DFT results

Crystal & Space group & Functional & Anisotropy field in PBE [T] & Magnetic hardness κ in PBE & Bound on the energy product in PBE [kJ/m³] & Magnetisation μ0M in PBE [T] \\
\hline
MnCoP & Pnma & DFT-PBE & 0.6 & 0.54 & 211 & 1.03 \\